{"compound": "wurtzite GaN", "space_group": "P63mc", "system": "interstitial Co, charge +1, spin 1, about C3v symmetry, nucleus: N with 4 Ga at 1.96 to 2.00 Å, 2.41 Å from the atom with the most spin, mean of 3 alike", "method": "r²SCAN on HSE06 geometries", "remark": "in a test radical the isotropic part was over 25% off the all-electron value", "¹⁴N Fermi contact hyperfine constant [MHz]": 10.3, "nitrogen-14 anisotropic hyperfine parameter (A∥ − a)/2 [MHz]": 1.24}
{"compound": "conversion of adsorbed RhCl(CO)2 and adsorbed AlI3 into adsorbed AlClI3 and adsorbed Rh(CO)2 on Al/Rh-terminated RhAl(110)", "method": "optB88-vdW//rev-vdW-DF2", "remark": "this method puts whole depositions too far uphill", "reaction energy E_rxn, non-interacting separate adsorbates [eV]": -0.39}
{"compound": "bare Cu(111) surface versus a methylated amorphous SiO2 surface used to model SiOCH, with 2.8 Si-CH3 and 1.4 OH per nm²", "system": "initial uptake of TiBr4 after the inhibitor (dimethylamino)trimethylsilane (100 Pa; a layer with a one-molecule gap in each cell wherever it stays, which leaves SiOCH with none), precursor pressure of 10 Pa", "method": "transition-state theory on optB88-vdW//r²SCAN+rVV10 (no better than guessing on published processes)", "remark": "r2SCAN+rVV10 missed its lab check on sticking probabilities; first steps on ideal surfaces, not a film's selectivity; one patch of a glass that a learned potential made; the limits are for a further step that takes 1 s or no time; the slab may have a lower form; this approach missed its lab check on selectivity; uptake on Cu(111) is rough", "minimum log10 ratio of the uptake rate on Cu(111) to that on SiOCH at 250 °C": -1.3, "minimum log10 ratio of the uptake rate on Cu(111) to that on SiOCH at 400 °C": -3.6, "minimum log10 ratio of the uptake rate on Cu(111) to that on SiOCH at 550 °C": -5.1, "upper estimate of log10 of the uptake rate on Cu(111) relative to SiOCH at 250 °C": 2.7, "upper estimate of log10 of the uptake rate on Cu(111) relative to SiOCH at 400 °C": 3.1, "upper estimate of log10 of the uptake rate on Cu(111) relative to SiOCH at 550 °C": 3.3}
{"compound": "short-circuited thin-film capacitor of (001)-oriented P4mm BaTiO3 contacted by the SrO planes of two SrVO3(001) electrodes", "system": "film: 17 cation layers, termination: TiO2, electrodes: SrVO3 (cubic perovskite) strained to the film, model: abrupt single-domain", "method": "spin-polarized r²SCAN+rVV10 on geometries relaxed without spin", "remark": "the same calculation in HSE06 missed its lab check; sensitive to spin; carriers spilled into the film in r2SCAN+rVV10, so barriers and fields reflect a pinned band edge, not the interface", "Φ_n (P pointing away from the interface) [eV]": 0.57, "electron Schottky barrier height with polarization pointing toward the interface [eV]": -0.32, "hole Schottky barrier height with polarization pointing away from the interface [eV]": 1.65, "hole barrier height for polarization directed toward the interface [eV]": 2.53}